Computed values

When the (11-24) surface of Pb3Bi2Te6 (space group P3112) is calculated with r2SCAN+rVV10, the surface energy γ is 0.35 J/m².